Computed values

Ba₇Al(BO₃)₆ (112̄0) (#148), terminated by half a layer of O, with Ba beneath; r2SCAN; specific surface energy 0.82 J m-2
AgMg₂AlTe₄ (001) (#121), terminated by half a layer of Mg, with 2 Te beneath; r2SCAN+rVV10; specific surface energy 0.53 J m-2
A15 V₃Au (100) (#223), terminated by half a layer of V, with V₂Au beneath; r2SCAN; specific surface energy 2.40 J m-2
K₂MnP₂S₆ (001) (#14), terminated by 2 S, with P beneath; r2SCAN+rVV10; specific surface energy 0.25 J m-2
C₁₈H₂₀CuN₄O₆ (11̄1) (#2), H-terminated, with OH₄ beneath; r2SCAN+rVV10; specific surface energy 0.17 J m-2
TaRhP (001) (#62), Rh-terminated, with P beneath; r2SCAN; specific surface energy 2.12 J m-2
Ge₃O₄ (100) (#135), terminated by Ge (out of GeO₂), with 2 O (out of GeO₂) and Ge beneath; r2SCAN; specific surface energy 0.30 J m-2
Ni₄Ge₃Si (001) (#11), Ge-terminated, with Ni and Ni beneath; r2SCAN; specific surface energy 1.53 J m-2